Simulation summary

Q: What does DFT-r2SCAN give for Sc3Pd4Ga (space group P4/mmm)?
A: The modulus of rigidity is 30.7 GPa, the modulus of elasticity is 85.2 GPa, the negative ratio of transverse to axial strain is 0.39, the ρ is 7.73 g/cc, the K is 128 GPa and the elastic anisotropy index Aᵁ is 0.82.

Q: What does r²SCAN+rVV10 give for CsSeCN (space group Pnma)?
A: The principal EFG component Vzz at the N site is -5.51 ×10²¹ V/m², the (Vxx − Vyy)/Vzz at the N site is 0.05, the N NQCC (absolute value) is 2.72 MHz, the highest NQR transition frequency for N is 2.08 MHz, the principal EFG component Vzz at the Se site is 56.3 ×10²¹ V/m² and the (Vxx − Vyy)/Vzz at the Se site is 0.05.